First-principles data

At the DFT (r2SCAN) level, Ca(N3)Cl [P21/m, monoclinic] shows a net spin moment of 0.00 μB per atom.